Calculated properties

formula & system & method & remark & ICOHP(H-O), mean for added H bonded to 1 O [eV] & avg. H-O bond order from ICOBI, added H on 1 O \\
\hline
initially bare m-WO$_{3}$(001) after adsorption of 1.8 HBr/nm² & simulation cell with a 1.08 nm² cross-section parallel to the surface & r2SCAN+rVV10 & from a provisional projection & -9.15 & 0.74 \\